Computed values

MoO$_{2}$F(a) → MoO$_{2}$(a) + F(a) on the Mo(110) surface with a preadsorbed carbon density of 7.1 atoms/nm², 1.12 nm² cell by rev-vdW-DF2 (remark: this method puts whole depositions too far uphill; the surface itself rearranges; the layer rearranges into a higher form than its reference, and a lower one may exist; the layer has a lower arrangement that the search missed; the search may have missed a lower arrangement of the layer; may include a further rebuilding of the surface) -> surface reaction energy ΔE, each adsorbate in its own cell -0.90 eV
substitutional Ag at the Si site 4.4 Å below the Co/Si-terminated CoSi(100) surface by rev-vdW-DF2 -> height h of Ag above the top atoms of the bare surface -4.37 Å, off-center displacement of Ag 0.03 Å, d$_{min}$(Ag–Co) 2.50 Å, d$_{min}$(Ag–Si) 2.68 Å, Bader charge on Ag -0.24 e, largest host-lattice atomic displacement u$_{max}$ 0.24 Å
CH$_{2}$C adsorbate on the Al/Co-terminated CoAl(110) facet by rev-vdW-DF2 -> minimum bond length from adsorbed-species carbon to surface cobalt 1.77 Å, minimum bond length from adsorbed-species carbon to surface aluminum 2.42 Å, length of the C–C bond in the adsorbed state 1.39 Å, C–H bond length in the adsorbate 1.10 Å
rutile SnO2 [P42/mnm], interstitial P, in the growth that favours it most, with chemical potentials relative to the elements of -1.71 eV for P by r²SCAN with HSE06 band edges (remark: a lower state may be missing; an unsure finite-size correction; not checked against measurements) -> ΔE$_{f}$(q = +5) with the Fermi energy at the VBM -7.66 eV, formation energy (E$_{F}$ = E$_{g}$/2) -0.53 eV
gas-phase reaction RuHBr2 → RuBr + HBr by ωB97M-V//PBE0-D3(BJ) (remark: not checked against measurements; the saddle lies below the separated products) -> ΔH‡ (298 K), one step 115.0 kJ mol⁻¹, Δ‡G (one step, 298 K, 1 bar) 112 kJ mol⁻¹, Δ‡G (one step, 500 K, 1 bar) 111 kJ mol⁻¹, Δ‡G (one step, 700 K, 1 bar) 111 kJ mol⁻¹
organosilicate glass (SiCOH) with CH3/Si = 2/3 (Si$_{27}$C$_{18}$O$_{45}$H$_{54}$ model), reaction Si-O + H2 → Si-H + H-O of one molecule with one Si-O bond, at one 1.63 Å bond picked for a low product, with the attacked Si bonded to 3 O and 1 C, and the leaving O to 2 Si at an angle of 140° to the bond by r²SCAN on r²SCAN+rVV10 geometries (remark: not checked against measurements; the glass is a bond-switching model) -> energy of the molecular precursor state relative to the gas-phase molecule plus the empty glass -0.03 eV
indium(III) nitride (InN) [P6$_{3}$mc, hexagonal], pure edge threading dislocation with b = 1/3⟨11-20⟩, Burgers vector 1/3⟨11-20⟩, line along [0001], glide plane (1-100), core structure: 4 ring, dipole array with cores 20 Å apart by DFT-r2SCAN (remark: not checked against measurements; the cell has little or no gap, so it may not be converged) -> minimum bond angle in the dislocation core 72 °, maximum bond angle at the dislocation core 146 °
gas-phase dissociation ZnEtPh → ZnPh + C2H5 by ωB97M-V//ωB97X-D3(BJ) (remark: not checked against measurements) -> bond dissociation energy at 0 K 2.88 eV
wurtzite ZnO [P63mc], Au on Zn's site, charge +2, spin 1/2, about Cs symmetry, nucleus: O with 4 Zn at 1.94 to 1.98 Å, 3.09 Å from the atom with the most spin, mean of 2 alike by r²SCAN on HSE06 geometries (remark: in a test radical the isotropic part was over 25% off the all-electron value) -> Fermi contact hyperfine coupling a$_{iso}$ of ¹⁷O -5.96 MHz, oxygen-17 anisotropic hyperfine constant b, defined by A∥ = a + 2b -6.59 MHz
bare TiN(100), ordered monolayer of the thiol C11H24OS (R-SH → RS* + ½ H2, R = 11-hydroxyundecyl), 3.74 molecules per nm², 1 per cell by BEEF-vdW on rev-vdW-DF2 geometries (remark: this kind of calculation missed its lab check; such changes were mostly too negative) -> WF shift vs. uncoated substrate 0.93 eV
structurally amorphous Mo$_{80}$P$_{20}$, melt-quenched by DFT-PBEsol (remark: a learned potential made the glass) -> shortest P–P distance 2.79 Å, shortest P–Mo distance 2.29 Å, shortest Mo–Mo distance 2.36 Å
gas-phase reaction Se(iPr)2 → SeH(iPr) + propene by ωB97M-V//PBE0-D3(BJ) in PySCF (remark: not checked against measurements) -> reaction enthalpy at 298 K 88.3 kJ mol⁻¹
gaseous LaCl2(OiPr), name: dichloro(isopropoxo)lanthanum by ωB97M-V//ωB97X-D3(BJ) -> La 6s character of the added electron's orbital in the geometry-optimised anion 46 %, La 5d character of the added electron's orbital in the geometry-optimised anion 33 %, contribution from outside the free atoms' occupied shells to the extra electron's orbital in the optimised anion 20 %, r.m.s. radius of the attached electron's orbital in the geometry-optimised anion 2.6 Å
(10-10)-oriented 180° domain wall in CdSe with the wurtzite structure, the zigzag inversion boundary IDB*, at -3% biaxial strain across the polar axis by DFT-PBEsol (remark: not checked against measurements) -> domain wall energy 114.4 mJ/m², Peierls energy barrier for one-step translation of the whole domain wall 239.1 mJ/m², change in polarization across the domain wall 108.5 μC/cm2
NbCp(CO)3 adsorbed on Si-terminated NbSi2(10-12) by r²SCAN+rVV10//rev-vdW-DF2 (remark: the same calculation in rev-vdW-DF2 missed its lab check; the surface itself rearranges) -> energy of formation from Nb(s), CH$_{4}$(g), H$_{2}$O(g) and H$_{2}$(g) 9.94 eV
P at the coincidence interface of Cu(111) with O-terminated α-quartz SiO2(0001), one solute atom per 0.66 nm², matched at 4:1 surface cells, rotated by 0°, SiO2 strained by 2.8% and 2.8% by DFT-PBEsol (remark: not checked against measurements; an idealized interface, with no sites tried inside the SiO2) -> segregation energy at the most stable site, relative to a substitutional site in bulk Cu (negative = favorable segregation) -1.03 eV
O vacancy with 2 added H atoms near the amorphous Al$_{2}$O$_{3}$/bixbyite In$_{2}$O$_{3}$(001) interface, 0.1 Å into the amorphous Al2O3 from interface 1 by DFT-HSE06 (remark: one site in one model; this method missed its lab check) -> 1H isotropic hyperfine interaction at the main spin-bearing atom, charge state +1 825.7 MHz
bare (110) face of tungsten, reaction C6H13S* → C6H13* + S* at a full inhibitor layer of hexanethiol (bound by HexSH → C6H13S* + ½ H2; 6.1 per nm²), 1.48 nm² cell by r²SCAN+rVV10 (remark: this method missed its lab check on layers' densities and losses; the reference surface relaxed to a lower form) -> activation barrier 0.51 eV
3C-silicon carbide, As in an interstitial position (As$_\text{i}$), in the growth that favours it most, with chemical potentials relative to the elements of 0 eV for As by r²SCAN with HSE06 band edges (remark: a lower state may be missing; an unsure finite-size correction; the guest may have taken a host atom's site; not checked against measurements) -> ΔE$_{f}$(q = +5) with the Fermi energy at the VBM 4.03 eV
(111) surface of iridium with 25% of its fcc hollows occupied by oxygen in a 2×2 superstructure, intact adsorbed aniline, coverage 0.98 per nm² by r²SCAN on r²SCAN+rVV10 geometries (remark: a bond of the surface opens) -> Φ (with adsorbate) 4.12 eV
LuPdGa [Pnma, orthorhombic], r2SCAN structure, axes b < a < c by DFT-PBEsol -> ⟨v$_{F}$⟩ 5.30 ×10⁵ m/s
gaseous Mo(MeCp)(NO), name: (methylcyclopentadienyl)(nitrosyl)molybdenum by binary-encounter-Bethe (BEB) theory on Hartree-Fock orbitals with an ωB97M-V threshold (remark: not checked against measurements; its ionization threshold is unsure; Hartree-Fock's electronic state may differ from DFT's; a ground state's spin is unsure) -> electron-impact total ionization cross section (TICS) at 8 eV 0.244 Å², electron-impact total ionization cross section (TICS) at 10 eV 0.702 Å², electron-impact total ionization cross section (TICS) at 12 eV 1.86 Å², electron-impact total ionization cross section (TICS) at 15 eV 3.72 Å², electron-impact total ionization cross section (TICS) at 20 eV 7.72 Å², electron-impact total ionization cross section (TICS) at 30 eV 13.9 Å²
bare (111) face of copper, reaction C4H10O3P* + H2 → BuPO3H2 + H* at a full inhibitor layer of butylphosphonic acid (bound by BuPO3H2 → PC4H10O3* + ½ H2; 5.4 per nm²), 1.48 nm² cell, gas at 10 Pa by transition-state theory on r²SCAN+rVV10 (remark: this method missed its lab check on layers' densities and losses; includes a rearrangement of the surface; other bonds change too; the saddle may be that of another motion; the top comes before the co-reactant splits) -> Arrhenius activation energy of the reaction from the adsorbed state at 250 °C 0.97 eV, log₁₀ of the Arrhenius prefactor for the surface reaction starting from the adsorbed state, in s⁻¹, at 250 °C 9.3, log10(k/s⁻¹) from the adsorbed state at 250 °C -0.1
amorphous InGaZnO$_{4}$ with a low mass density of 4.75 g cm⁻³, O atom (neighbours Ga at 1.94 Å (which has 3 O), Zn at 2.10 Å (4 O), In at 2.22 Å (4 O), In at 2.35 Å (5 O); H at 1.90 Å; 1.9 Å from the defect) at an O vacancy holding two H (charge +1; as two H on metals; the missing O was bonded to 2 In and 1 Ga; nearest metals Ga at 1.7 Å, In at 2.0 Å, In at 2.4 Å, Ga at 3.3 Å and Zn at 3.9 Å) by LAK on r²SCAN geometries (remark: a learned potential made the glass; the structure isn't a minimum in HSE06; this form is never the stable one in HSE06) -> oxygen-17 isotropic hyperfine coupling (HFC) -98.0 MHz, ¹⁷O hyperfine principal value (smallest in magnitude) -63.0 MHz, principal ¹⁷O hyperfine coupling constant of intermediate magnitude -63.0 MHz, ¹⁷O hyperfine coupling A$_{zz}$ (largest-magnitude principal value) -170 MHz
Al substituting for Cu at the coincidence interface of Al-terminated θ-CuAl2(001) with TiN(001), one antisite atom per 0.72 nm², matched at 1:4 surface cells, rotated by 0°, TiN strained by 0.3% and 0.3% by DFT-PBEsol (remark: not checked against measurements; an idealized interface, with no sites tried inside the TiN) -> lowest segregation energy, referenced to a substitutional site in bulk CuAl$_{2}$ (negative values favour segregation) 0.30 eV
gas-phase dissociative electron attachment e⁻ + 1,2,4,5-C6H2F4 → C6H2F3 (SMILES Fc1[c]cc(F)c(F)c1) + F⁻, parent molecule: 1,2,4,5-tetrafluorobenzene by r²SCAN-D4//ωB97X-D3(BJ) (remark: not checked against measurements) -> thermodynamic energy threshold E$_{thr}$ at 0 K 1.92 eV
CHCHCO adsorbed on Rh(211) by RPBE//rev-vdW-DF2 (remark: the same calculation in rev-vdW-DF2 missed its lab check) -> energy of formation from CH$_{4}$(g), H$_{2}$O(g) and H$_{2}$(g) 4.34 eV
c-boron nitride, Y atom occupying a B lattice site (YB), neutral by PBEsol (partly with r²SCAN force constants) + T-matrix (remark: not checked against measurements; from a small supercell, whose images affect the defect strongly) -> frequency of resonant phonon scattering 4.4 THz
amorphous In-Ga-Zn-O (In:Ga:Zn = 1:1:4), O atom (bonded to 1 Ga and 2 Zn at 1.83 to 1.98 Å), defect-free, quenched sample 2 by LAK on r²SCAN geometries (remark: such values missed their lab check; a learned potential made the glass) -> C_Q(¹⁷O) -2.56 MHz
a 4-atom Rh cluster on bare θ-TaN(0001), ending in Ta, lowest form found, unreacted with the surface by RPBE (remark: the same calculation in r2SCAN+rVV10 missed its lab check; a larger cell may hold a lower, longer shape) -> cluster binding energy per atom vs. separated adatoms on the surface (positive = bound) -0.13 eV, energy cost of splitting off one atom as an isolated adatom -0.19 eV, formation energy per atom with respect to bulk metal -1.09 eV, binding energy per atom relative to free atoms (positive = bound) 6.07 eV, dissociation energy into adsorbed 2-atom and 2-atom clusters -0.08 eV
free-standing HfO$_{2}$ slab (parent phase: polar orthorhombic Pca21, orientation: (101), cation layers: 8), polar axis c, with 1 × (O replaced by N on the positive face and O replaced by F on the negative face) per 36 Å² cell by r²SCAN+rVV10 (remark: not checked against measurements) -> cation sublattice layer spacing L7–L8 (L1 at the positive face of the polarization P) 1.641 Å
am-Ga$_{2}$O$_{3}$, O atom (neighbours Ga at 1.81 Å (which has 5 O), Ga at 1.90 Å (6 O), Ga at 2.23 Å (5 O)), defect-free, quenched sample 3 by DFT-r2SCAN (remark: not checked against measurements; a learned potential made the glass) -> O 1s XPS binding energy shift (initial-state approximation) referenced to the mean of all O sites in the defect-free film -0.97 eV